Computed values

| Crystal | Symmetry | Method | Result |
|---|---|---|---|
| Cs2ZnSnTe4 | I-42m | HSE06 | theoretical band gap 1.71 eV |
| Zr6O11 | Pmm2 | r2SCAN | bulk modulus K 173 GPa |